zinc-blende BP, Co interstitial (Co$_{\mathrm{i}}$), 1 × 10^20 defects per cm^3, each with charge +1 and 2 unpaired electrons, no phonon scattering by free carriers
functional: r2SCAN + T-matrix and Boltzmann transport
remark: this method missed its lab check on dopants that give free carriers; leaves out scattering by the defect's spin or reorientation
average inverse relaxation time for phonon-defect scattering at 1.5 THz: 0.15 ns⁻¹
average inverse relaxation time for phonon-defect scattering at 2 THz: 0.52 ns⁻¹
average inverse relaxation time for phonon-defect scattering at 3 THz: 3.9 ns⁻¹
average inverse relaxation time for phonon-defect scattering at 4 THz: 25 ns⁻¹
average inverse relaxation time for phonon-defect scattering at 6 THz: 210 ns⁻¹
average inverse relaxation time for phonon-defect scattering at 8 THz: 70 ns⁻¹